DFT results

When a C atom (in C2F3O2; bonded to 3 F and C) of the adsorbed product of the step OH* + CF3COOH → O2CCF3* + H2O on α-cristobalite SiO2(101) slab with single (Q3) silanols at a coverage of 4.9 nm⁻² (coverage 0.61 × 10¹⁴ cm⁻²) is calculated with PBEsol ΔSCF on r²SCAN+rVV10 geometries (remark: its lab check passed, but had no case like this; the product may have lower forms), the core-level C 1s binding energy (from the vacuum level of the adsorbate-free surface, calibrated to one measured line) is 298.23 eV.